Computed values

formula; symmetry; theory; lattice constant a [Å]; lattice constant c [Å]; density [g/cm³]; mean distance to the nearest neighbour [Å]; shortest distance from Ir to its first shell of neighbours [Å]; longest distance from Ir to its first shell of neighbours [Å]
trigonal Ir3 Ru4; P3m1, trigonal; GGA-PBEsol; 2.707; 30.11; 17.04; 2.636; 2.644; 2.722